Measurements on SrCO3 (Pnma) find a formation enthalpy of -290.4 kcal/mol, or -2.519 eV/atom. rhombohedral SrCO₃ (strontium carbonate) (space group R3m) was studied in r²SCAN, where its formation energy from the elements equals -2.4 eV per atom.
Within PBEsol, tetragonal CaOs₂Si₂ (space group I4/mmm) is found to have an intrinsic resistivity at 300 K of 21 micro-ohm cm.
Experiment gives Sb2O3 (Pccn) a formation enthalpy of -165.4 kcal/mol (orthorhombic). Within r²SCAN+rVV10, orthorhombic antimony trioxide (space group Pccn) is found to have a formation energy from the elements of -1.4 eV per atom.
Within r²SCAN, BaSrCu2 (space group R3m) is found to have a line resistivity at 8 nm linewidth and 300 K (square cross-section, r2SCAN) of 44.6 micro-ohm cm.